Calculations on N_O in the TiN(001)–m-HfO2(010)–TiN(001) capacitor stack with 3.7 surplus O per nm² (2.1 angstrom from the electrode's outer atomic plane at interface no. 1, bonding partners 2 Hf and 1 Ti, 9.4×10¹³ per square centimetre) with r²SCAN (remark: one site in one model; only its sign was checked against measurements) yield a shift of the electron barrier (positive if the effective work function rises) of 0.09 eV.
Calculations on a W(110)/a-Al2O3/W(110) sandwich structure with GGA-PBEsol (remark: one small model of the interface) yield a number of Bader electrons gained by the electrode per interface area of -1.30 per nm².
With r²SCAN+rVV10//rev-vdW-DF2, we obtain for CH3CHC(O)CHCCHCHC* dissociation into CH3CHC(O)CHC* and CHCHC* on Ru(0001) (remark: the same calculation in rev-vdW-DF2 missed its lab check) an activation barrier from the adsorbed reactant of 1.10 eV.
With DLPNO-CCSD(T)/CBS//B3LYP-D4 plus ωB97M-V/SMD solvation, we obtain for the aqueous cleavage of the Al-N bond of Al(OH)2(H2O)-NHAl(OH)2(H2O) (a cluster model of AlN) by OH⁻ (3 further explicit waters, etchant at 1 mol/L, hydrolysis) (remark: this method missed its lab check; the metal has fewer neighbors than in many solids, so may react far more easily than its film; the metal may hold too few waters; ωB97M-V's barriers on metals are below measured ones; forms with a further bridge, which can be much lower, were left out) a Gibbs energy barrier at 25 °C (largest rise from the reactants or any minimum reached first) of 53.8 kJ/mol and a log10 of the Eyring rate per bond in s⁻¹ (25 °C, 1 mol/L of etchant) of 3.4.
Calculations on the reaction Y* + 3 F* + 3 Sn(acac)2(g) → Y vacancy + Y(acac)3(g) + 3 SnF(acac)(g) at a top Y atom (originally bonded to 8 F) on YF3 (010) (A = 1.66 nm² per surface cell) with ωB97M-V//r²SCAN+rVV10 (remark: r2SCAN+rVV10 missed its lab check on which materials etch) yield an overall reaction energy per atom removed of 4.59 eV.
With r²SCAN+rVV10, we obtain for a single Mo adatom on W(110) with 0.25 ML Pt substituted into the top layer (remark: the added element's arrangement is assumed) an energy change on exchange with a surface atom of -1.223 eV.
With HISS, we obtain for a Si vacancy near the interface of SiO2 on Si(001) (model 3) (2.0 Å into the Si from interface 2, at a site bonded to 4 Si) (remark: one site in one model; one charge is only metastable; a nearby site is lower; a lower state of another sort isn't counted; the same calculation in HSE06 missed its lab check) a transition level above valence band of Si (+2/+1) of -0.22 eV.
Calculations on the band of the antisymmetric C-H stretch of CH3 bonded to O (4 modes per cell) at the reacting site after the step O-H* + SiPh(OMe)3 → O-SiPh(OMe)2* + MeOH on α-cristobalite SiO2(101) with 4.9 single silanols per nm² (1.6 nm² cell) with r²SCAN+rVV10 (remark: not checked against measurements; the product may have lower forms) yield an infrared intensity (per cell, field normal to the surface) of 16 km/mol.
Calculations on a S_O center in monoclinic hafnium dioxide (charge -1, spin 1/2, on the O site with 3 Hf at a mean 2.08 Å, about C1 symmetry, nucleus: S with 3 Hf at 2.37 to 2.52 Å and 2 O at 2.66 to 2.70 Å, part of the defect, 2.39 Å from the atom with the most spin) with PBEsol on HSE06 geometries (remark: the isotropic part lacks core polarization) yield an isotropic ³³S hyperfine coupling a of -2.47 MHz and an axial ³³S hyperfine coupling b (A∥ = a + 2b) of -0.20 MHz.
Calculations on the gas-phase reaction Ti(tBu)Cl3 → TiHCl3 + Me2C=CH2 with transition-state theory on CCSD(T)//PBE0-D3(BJ) (remark: not checked against measurements; the saddle lies below the separated products) yield a log10 of the high-pressure rate constant in s⁻¹ (200 °C) of -2.6, a log10 of the high-pressure rate constant in s⁻¹ (300 °C) of 0.2 and a log10 of the high-pressure rate constant in s⁻¹ (400 °C) of 2.2.
Calculations on Mo on C's site in 4H-SiC (P63mc) (4H polytype, hexagonal (h) C site, neutral, Mo relaxed off the site, like an interstitial beside a vacancy, 1e20 defects/cm³) with HSE06 (partly with r²SCAN force constants) + T-matrix and Boltzmann transport (remark: the same calculation in r2SCAN missed its lab check; from a small supercell, whose images affect the defect strongly) yield a mean phonon-defect scattering rate from the force-constant change alone (2 THz) of 0.28 ns⁻¹, a mean phonon-defect scattering rate from the force-constant change alone (3 THz) of 1.5 ns⁻¹, a mean phonon-defect scattering rate from the force-constant change alone (4 THz) of 5.3 ns⁻¹, a mean phonon-defect scattering rate from the force-constant change alone (6 THz) of 54 ns⁻¹, a mean phonon-defect scattering rate from the force-constant change alone (8 THz) of 190 ns⁻¹ and a mean phonon-defect scattering rate from the force-constant change alone (12 THz) of 150 ns⁻¹.
Calculations on the conversion of HF and SiF(CH2SiH3)3 to SiH3(CH3) and SiF2(CH2SiH3)2 in an aqueous medium (purely implicit solvation in pure water, undissociated molecules at 1 M) with ωB97M-V/SMD//B3LYP-D4 (remark: checked against only a few measurements; the continuum hydrates HF too weakly) yield a Gibbs energy of reaction at 25 °C of -131.1 kJ/mol and an electronic energy of reaction of -123.4 kJ/mol.
Calculations on Al(N(CH3)2)3Cl* → Al(N(CH3)2)3* + Cl* on the Al-terminated Al3Ta(110) surface with optB88-vdW//rev-vdW-DF2 (remark: this method puts whole depositions too far uphill) yield a reaction energy (each species adsorbed separately) of -0.22 eV.
Calculations on CoSi thermal ALD (Co(acac)2 → SiHCl3 → H2) on Co/Si-terminated CoSi(100) (doses: 10 Pa for 2 s then 100 Pa for 10 s then 100 Pa for 10 s, with 5 s purges, acac: acetylacetonate) with a mean-field microkinetic model on rev-vdW-DF2 (worse than guessing on published processes) (remark: this model missed its lab check; growth from the precursor alone may be false; the model has no sink for the precursor's carbon, so any that stays limits growth; no sign that the precursor is stable; some by-products' volatility is assumed; the precursor may go on decomposing, so the real window may end far lower; the film may be impure; by-products leave only because the model's crowding weakens their binding) yield a highest temperature of the ALD window (scanned from 50 to 400 °C) of 400 °C.
With scalar-relativistic PBE0, we obtain for an isolated pair of neutral Be and Kr atoms (lowest electronic state found, relative to the separate atoms) (remark: not checked against measurements) an interaction energy (1.4 Å apart) of 9.028 eV, an interaction energy (1.5 Å apart) of 6.376 eV, an interaction energy (1.6 Å apart) of 4.617 eV, an interaction energy (1.8 Å apart) of 2.622 eV, an interaction energy (2 Å apart) of 1.617 eV and an interaction energy (2.2 Å apart) of 1.032 eV.
With rev-vdW-DF2, we obtain for adsorbed Hf(NH)I2 on Hf/N-terminated HfN(100) (remark: the program warned about an electronic state) a shortest bond from adsorbate Hf to surface N of 2.10 Å, a shortest bond from adsorbate Hf to surface Hf of 3.06 Å, a shortest bond from adsorbate I to surface Hf of 3.00 Å, a shortest bond from adsorbate N to surface Hf of 2.14 Å, a Hf-I bond length within the adsorbate of 2.93 Å and a Hf-N bond length within the adsorbate of 1.97 Å.
Calculations on a Zn atom (bonded to 4 O at 1.92 to 2.07 Å; 2.4 Å from the defect's centre; 6.1 Å into the amorphous InGaZnO4 from the interface) at an O vacancy with added H (charge +3; 6.3 Å into the amorphous InGaZnO4 from the interface) in a stack of amorphous InGaZnO4 with an amorphous SiO2 overlayer with r²SCAN ΔSCF on HSE06 geometries (remark: atoms' shifts narrowly missed their lab check; one small model of the interface; includes a wider rearrangement of the stack; atoms move off their sites; the passivant doesn't stay bonded at the defect) yield a core-level Zn 2p binding-energy shift (relative to the mean line inside the amorphous InGaZnO4 without the defect) of 0.60 eV.
With DD-RSH-CAM, we obtain for a Cu_i center in 2H-tungsten disulphide (remark: a lower state may be missing; a less sure level; may be too deep; less sure for a partly filled d or f shell; this method missed its lab check) a transition level above valence band (+1/0) of 1.51 eV and a transition level below conduction band (+1/0) of 0.11 eV.
Calculations on the V_P-H_i associate in InP (indium(III) phosphide) (charge 0, atom: In with 3 P at 2.59 to 2.72 Å and 1 In at 3.07 Å, 2.2 Å from the defect) with r²SCAN ΔSCF (remark: such values missed their lab check, which had only other elements; one k-point can split like atoms by about 0.3 eV) yield a core-level In 3d binding-energy shift (relative to the perfect crystal) of -0.19 eV, an initial-state part of the In 3d shift (relative to the perfect crystal) of -0.03 eV and a final-state (screening) part of the In 3d shift (relative to the perfect crystal) of -0.16 eV.
With r²SCAN on r²SCAN+rVV10 geometries, we obtain for a Cl atom (in Al2Cl5; bonded to Al, and to Cu of the surface; one of 2 alike) of reacted Al2Cl6 (split into Al2Cl5 (on Cu) and Cl (on Cu)) on clean Cu(111) surface (adsorbed at a surface density of 1.14 × 10¹⁴ per cm²) (remark: other products may be lower) a Bader charge of Cl (ground state) of -0.75 e, a Bader charge of Cl (with the core hole, counting its charge) of -0.07 e, an adsorbate's gain of Bader electrons with the core hole (which overstates the charge transfer) of 0.71 and a range of the initial-state Cl 2p3/2 shifts over the like atoms (highest less lowest) of 0.14 eV.
Calculations on Ge-substituted ZrO2 in the antipolar orthorhombic Pbca structure (6.25% of cation sites) with uncompensated vacancies on 1.56% of the O sublattice (zero external stress, random alloy modelled by one Zr30Ge2O63 SQS) with HSE06 on r²SCAN+rVV10 geometries (remark: not checked against measurements) yield an energy relative to the polar Pca21 phase of 4.4 meV per formula unit.
Calculations on gaseous Co(SiH3)(CO)4 (name: tetracarbonyl(silyl)cobalt) with ωB97X-D3(BJ) yield a Co-Si distance of 2.300 Å, a shortest Co-C distance (center to ligand) of 1.791 Å, a longest Co-C distance (center to ligand) of 1.806 Å, a smallest C-Co-C angle of 98 degrees, a largest C-Co-C angle of 118 degrees and a smallest C-Co-Si angle of 82 degrees.
With vdW-DF2, we obtain for O3 adsorbed on bare Rh(111) (coverage 1.01 per nm², reacted: split into O (on Rh) and O2 (on Rh), 1 O-O bond opened) (remark: the same calculation in r2SCAN+rVV10 missed its lab check; other products may be lower) a reactive adsorption energy from the gas (negative if exothermic) of -4.99 eV.
With ωB97M-V//ωB97X-D3(BJ), we obtain for dissociative attachment of an electron to the isolated 1:1 pyridine adduct of BF3 to give the BF3⁻ anion and free pyridine (py: pyridine) (remark: not checked against measurements) a thermochemical threshold energy at 0 K of 1.58 eV.
With r²SCAN, we obtain for a Zn atom (neighbours O at 1.86, 1.87 and 1.92 Å; nearest metal Zn at 3.08 Å; 2.21 Å from the defect) at an O vacancy (charge +2; the missing O was bonded to 1 In, 1 Ga and 1 Zn; nearest metals In at 2.1 Å, Zn at 2.2 Å, Ga at 2.4 Å, Zn at 2.9 Å and Zn at 3.0 Å) in a-InGaZnO4 (remark: such values missed their lab check; a learned potential made the glass) a quadrupole coupling C_Q of ⁶⁷Zn of 57.5 MHz and a field-gradient asymmetry η of 0.36.
Calculations on the reaction Si-O + H2 → Si-H + H-O of one molecule with one Si-O bond in amorphous organosilicate dielectric (SiCOH) averaging 0.67 methyl groups per silicon atom (simulated as Si27C18O45H54) (for one reaction site picked to give a low-energy product, where O joining 2 Si at 140° is displaced from Si bonded to 3 O and 1 C, breaking a 1.63 Å bond) with r²SCAN+rVV10 (remark: this method missed its lab check on reaction energies; the glass is a bond-switching model) yield a reaction energy (from the free gas and the empty glass, negative if favourable) of 0.84 eV.
Calculations on the reaction CHOH* → COH* + H* on Si-terminated CoSi2(111) with harmonic transition-state theory on rev-vdW-DF2 (remark: this method missed its lab check on barriers) yield a log10 of the forward rate constant in s⁻¹ (200 °C) of 1.5, a log10 of the forward rate constant in s⁻¹ (300 °C) of 3.4, a log10 of the forward rate constant in s⁻¹ (400 °C) of 4.8 and a log10 of the backward rate constant in s⁻¹ (300 °C, per site at unit coverages) of 5.5.
Calculations on the V_O-V_O associate in α-aluminium oxide (R-3c) (charge +1, spin 1/2, about Ci symmetry, nucleus: O with 4 Al at 1.87 to 1.96 Å, 3.22 Å from the atom with the most spin, mean of 2 alike) with PBEsol on HSE06 geometries yield an isotropic ¹⁷O hyperfine coupling a of -13.0 MHz, an axial ¹⁷O hyperfine coupling b (A∥ = a + 2b) of -2.80 MHz, a quadrupole coupling eQVzz/h of ¹⁷O of 2.72 MHz and a net spin on the atom (in its Voronoi cell) of 0.023 electrons.
Calculations on NH2 adsorbed on amorphous Si3N4 with 4.3 NH2 and 4.3 NH per nm² (molecularly adsorbed at 0.86 per nm²) with r²SCAN+rVV10 (remark: one small patch, and a learned potential made the glass; the surface is metastable, as it has a lower form; a bond of the surface opens) yield a net Bader charge on the adsorbate of -0.80 e, a vacuum level shift on adsorption of -0.05 eV and a magnitude of the adsorbate's Hirshfeld spin moment of 0.00 μB.
Calculations on the reaction TiBr4(g) + 3/2 NH3(g) → TiN(s) + 1/4 NHNH(g) + 4 HBr(g) with r²SCAN+rVV10//rev-vdW-DF2 (remark: this method missed its lab check, putting depositions too far uphill) yield an electronic reaction energy of 2.99 eV, a reaction free energy with each gas at 1 bar (200 °C) of 1.58 eV, a reaction free energy with each gas at 1 bar (300 °C) of 1.38 eV and a reaction free energy with each gas at 1 bar (400 °C) of 1.19 eV.
With r²SCAN, we obtain for cubic GaAs (gallium(III) arsenide) (F-43m) (uniaxial strain ε_zz, z ⊥ (100), ε_xx = ε_yy = ε_xy = 0) a longitudinal modulus (at small strain) of 116 GPa.
Calculations on a full inhibitor layer of butanethiol (bound by BuSH + OH* → C4H9S* + H2O) on hydroxylated rutile SnO2(110), with 4.7 terminal OH and 4.7 bridging OH per nm² (1.29 nm² cell, 3.1 molecules per nm²) with r²SCAN+rVV10 (remark: this layer may not form) yield a mean length of the S-Sn bonds to the surface of 2.48 Å, a mean Bader charge of a molecule's largest adsorbed fragment of -0.42 e and a change in the cell's dipole moment from the uninhibited surface (positive if its positive end points outward) of 0.38 e Å.